an orthorhombic CdP2(100)/trigonal Te(10-10) junction was studied in r2SCAN+rVV10, where its work of separation (WoS) equals 0.43 J/m2, its closest atomic contact across the interface equals 2.99 Å and its interface dipole equals 0.02 eV.
the NiAl(110)/rhombohedral trifluoride-type AlF3(01−12) interface was studied in r2SCAN+rVV10, where its interfacial distance equals 2.04 Å.
Fd-3m Si(100) on P-4m2 InGaP2(100) [zincblende (110)] was studied in r2SCAN+rVV10, where its work of separation (WoS) equals 2.15 J/m2, its closest atomic contact across the interface equals 2.27 Å and its interface dipole equals 0.18 eV.
Within r2SCAN with hybrid band edges, an amorphous Al0.5Hf0.5O1.07N0.46/4H-SiC stack (remark: a learned potential made the glass; this method failed a lab check: barrier for electrons) is found to have an electron tunneling barrier of 0.651 eV.